Relaxed structures from a DFT study of these cases:
- Mo in place of one Ti atom 0.2 Å below the Si/Ti-terminated Ti5Si3(0001) surface
- Mo in place of one Ti atom 1.1 Å below the Si/Ti-terminated Ti5Si3(0001) surface
- Mo in place of one Ti atom 3.8 Å below the Si/Ti-terminated Ti5Si3(0001) surface
- Mo in place of one Ti atom 5.1 Å below the Si/Ti-terminated Ti5Si3(0001) surface

They can include metastable forms, forms that only their symmetry keeps from distorting, and reference structures, such as a clean host or a free molecule. Many lattices were held, and may come from another functional. Learned potentials proposed many of the starting structures, and made any amorphous part.

A slab (1 Mo, 18 Si and 27 Ti atoms), relaxed in rev-vdW-DF2 with the first 16 atoms held:
46
Lattice="7.4436 0 0 -3.7218 6.4463 0 0 0 26.3" pbc="T T F"
Si 2.915 0 5.5
Ti 5.585 0 5.5
Ti 0.929 1.609 5.5
Si -1.458 2.524 5.5
Si 2.264 3.922 5.5
Ti -2.793 4.837 5.5
Ti 3.722 2.149 6.776
Ti 0 4.298 6.776
Ti 1.858 0 8.052
Si 4.529 0 8.052
Ti -0.929 1.609 8.052
Si 1.458 2.524 8.052
Si -2.264 3.922 8.052
Ti 2.793 4.837 8.052
Ti 3.722 2.149 9.328
Ti 0 4.298 9.328
Si 2.919 0 10.592
Ti 5.599 0 10.615
Ti 0.92 1.599 10.59
Si -1.463 2.533 10.609
Si 2.259 3.913 10.609
Ti 4.642 4.848 10.59
Ti 3.718 2.138 11.875
Ti -0.003 4.308 11.875
Ti 1.837 0 13.127
Si 1.45 2.529 13.131
Si 5.172 3.917 13.131
Si 4.513 0 13.198
Ti 6.506 1.604 13.161
Ti 2.785 4.842 13.161
Ti 3.707 2.17 14.43
Ti -0.014 4.276 14.43
Si 2.96 0 15.648
Ti 5.65 0 15.739
Ti 0.906 1.595 15.681
Ti 4.627 4.85 15.681
Si 5.943 2.556 15.753
Si 2.221 3.889 15.753
Ti 3.674 2.104 17.151
Ti -0.048 4.341 17.151
Mo 1.492 0 17.761
Ti 6.483 1.575 18.127
Ti 2.761 4.87 18.128
Si 4.499 0 18.33
Si 1.41 2.505 18.256
Si 5.132 3.941 18.256

A slab (1 Mo, 18 Si and 27 Ti atoms), relaxed in rev-vdW-DF2 with the first 16 atoms held:
46
Lattice="7.4436 0 0 -3.7218 6.4463 0 0 0 26.3" pbc="T T F"
Si 2.915 0 5.5
Ti 5.585 0 5.5
Ti 0.929 1.609 5.5
Si -1.458 2.524 5.5
Si 2.264 3.922 5.5
Ti -2.793 4.837 5.5
Ti 3.722 2.149 6.776
Ti 0 4.298 6.776
Ti 1.858 0 8.052
Si 4.529 0 8.052
Ti -0.929 1.609 8.052
Si 1.458 2.524 8.052
Si -2.264 3.922 8.052
Ti 2.793 4.837 8.052
Ti 3.722 2.149 9.328
Ti 0 4.298 9.328
Si 2.924 0 10.605
Ti 0.921 1.597 10.599
Si -1.462 2.532 10.605
Si 2.26 3.914 10.605
Ti -2.8 4.85 10.599
Ti 1.879 6.446 10.599
Ti 3.722 2.149 11.877
Ti 0 4.298 11.875
Ti -0.926 1.606 13.167
Si 1.459 2.532 13.155
Si -2.259 3.917 13.155
Ti 2.793 4.842 13.167
Ti -1.868 6.445 13.167
Si 0.799 6.444 13.155
Ti 3.721 2.149 14.433
Ti 0 4.297 14.451
Ti 5.624 0.011 15.679
Ti 0.919 1.57 15.679
Si -1.477 2.562 15.699
Si 2.241 3.887 15.699
Ti 4.621 4.865 15.679
Si -0.765 6.443 15.699
Ti 3.721 2.148 17.142
Mo 0 4.297 17.099
Ti 1.875 0.01 18.048
Ti 6.496 1.618 18.048
Ti 2.793 4.816 18.048
Si 1.425 2.519 18.22
Si -2.253 3.951 18.219
Si 0.827 6.421 18.22

A slab (1 Mo, 18 Si and 27 Ti atoms), relaxed in rev-vdW-DF2 with the first 16 atoms held:
46
Lattice="7.4436 0 0 -3.7218 6.4463 0 0 0 26.3" pbc="T T F"
Si 2.915 0 5.5
Ti 5.585 0 5.5
Ti 0.929 1.609 5.5
Si -1.458 2.524 5.5
Si 2.264 3.922 5.5
Ti -2.793 4.837 5.5
Ti 3.722 2.149 6.776
Ti 0 4.298 6.776
Ti 1.858 0 8.052
Si 4.529 0 8.052
Ti -0.929 1.609 8.052
Si 1.458 2.524 8.052
Si -2.264 3.922 8.052
Ti 2.793 4.837 8.052
Ti 3.722 2.149 9.328
Ti 0 4.298 9.328
Ti 0.923 1.601 10.6
Si -1.459 2.533 10.614
Si 2.258 3.916 10.614
Ti -2.797 4.847 10.601
Si -0.799 6.443 10.614
Ti 1.874 6.445 10.6
Ti 3.722 2.149 11.877
Ti 0 4.298 11.9
Ti 1.843 0.006 13.168
Ti 6.516 1.593 13.168
Si 1.461 2.538 13.163
Si -2.255 3.911 13.163
Ti 2.805 4.847 13.168
Si 0.792 6.443 13.163
Ti 3.721 2.149 14.42
Mo 0 4.298 14.442
Si 2.95 0.001 15.663
Ti 5.615 0.004 15.667
Ti 0.916 1.581 15.666
Si 5.967 2.555 15.663
Si 2.247 3.891 15.663
Ti 4.632 4.862 15.666
Ti 3.721 2.149 17.12
Ti -0.001 4.298 17.106
Ti -0.941 1.635 18.045
Ti 2.775 4.814 18.045
Ti -1.837 6.443 18.044
Si 4.568 0 18.252
Si 1.436 2.49 18.251
Si -2.285 3.957 18.252

A slab (1 Mo, 18 Si and 27 Ti atoms), relaxed in rev-vdW-DF2 with the first 16 atoms held:
46
Lattice="7.4436 0 0 -3.7218 6.4463 0 0 0 26.3" pbc="T T F"
Si 2.915 0 5.5
Ti 5.585 0 5.5
Ti 0.929 1.609 5.5
Si -1.458 2.524 5.5
Si 2.264 3.922 5.5
Ti -2.793 4.837 5.5
Ti 3.722 2.149 6.776
Ti 0 4.298 6.776
Ti 1.858 0 8.052
Si 4.529 0 8.052
Ti -0.929 1.609 8.052
Si 1.458 2.524 8.052
Si -2.264 3.922 8.052
Ti 2.793 4.837 8.052
Ti 3.722 2.149 9.328
Ti 0 4.298 9.328
Si 2.94 0 10.638
Ti 5.6 0 10.572
Ti 0.921 1.579 10.602
Si -1.453 2.534 10.597
Si 2.269 3.912 10.597
Ti -2.801 4.868 10.602
Ti 3.739 2.157 11.866
Ti 0.017 4.289 11.866
Si 4.554 0 13.132
Ti -0.904 1.596 13.145
Si 1.478 2.517 13.131
Si -2.244 3.929 13.131
Ti 2.817 4.85 13.145
Mo 1.975 0 13.168
Ti 3.739 2.154 14.402
Ti 0.018 4.293 14.402
Si 2.958 0 15.633
Ti 0.906 1.558 15.633
Ti -2.816 4.889 15.633
Ti 5.609 0 15.69
Si -1.467 2.562 15.671
Si 2.255 3.885 15.672
Ti 3.722 2.133 17.107
Ti 0 4.314 17.107
Ti 1.873 0 18.016
Ti 6.494 1.636 18.055
Ti 2.772 4.81 18.055
Si 1.432 2.49 18.219
Si 5.154 3.957 18.22
Si 4.568 0 18.273
